[PET-OMat-S (machine-learned potential)] MgTi₂C (magnesium titanium carbide) [R3m]: formation energy = -0.50 eV/atom
[GAM] ZrSi₇ (zirconium silicide) [Fm3̄m]: formation energy = -0.54 eV/atom
[DFT-LDA] In2SnGeTe6 [P31m]: formation energy = -0.17 eV/atom
[BEEF-vdW] Ag2SbAlS4 [I-4]: formation energy = -0.46 eV/atom